Calculated properties

## Cs2LuF5 (Imm2, No. 44)
r2SCAN results
electronic permittivity: 2.32
lowest optical vibration at Γ: 43 cm⁻¹
highest vibration at Γ, with the longitudinal shift: 462 cm⁻¹

## Na2PoTe (Cmcm, No. 63)
r2SCAN results
electronic permittivity: 6.86

## Ra2SrF6 (Immm, No. 71)
HSE06 results
electronic permittivity: 2.20
lowest optical vibration: 63 cm⁻¹
top vibration frequency: 336 cm⁻¹

## In2(CN2)3 (C2/m, No. 12)
r2SCAN results
electronic permittivity: 3.82

## HoCu3Br6 (R3, No. 146)
r2SCAN results
electronic permittivity: 3.93
lowest optical vibration at Γ: 38 cm⁻¹
highest vibration at Γ, with the longitudinal shift: 242 cm⁻¹
mean frequency of the polar vibrations: 68 cm⁻¹

## LiRaF3 (P6_3/mmc, No. 194)
r2SCAN results
electronic permittivity: 2.54
lowest optical vibration at Γ: 51 cm⁻¹
highest vibration at Γ, with the longitudinal shift: 492 cm⁻¹

## Ge23Si4 (Fd-3m, No. 227)
r2SCAN results
electronic permittivity: 15.37

## AlSb (F-43m)
r2SCAN results
electronic permittivity: 10.15
measured: electronic permittivity = 10.2 (cubic)